Simulation summary

| Compound | System | Theory | Remark | Vertical emission energy if radiative (hole capture at charge -2) [eV] |
|---|---|---|---|---|
| baddeleyite-type HfO$_2$ | vacancy-Nb pair (V$_\text{O}$–Nb$_\text{Hf}$), 4-fold Hf-coordinated O site, mean distance 2.20 Å, total magnetic moment 2 μB for q = -1 and 1 μB for q = -2 | r2SCAN | the host also self-traps holes; such energies were too low in their lab check | 3.75 |